1. Al1 Br4 Hg1 Sn1 Tl1 (space group Cm): GGA-PBEsol (remark: doubtful: the cell and its end members may not have kept one structure) energy of mixing from HgTl2SnBr4 and HgAl2SnBr4 in the C2/m structure -1.922 meV/atom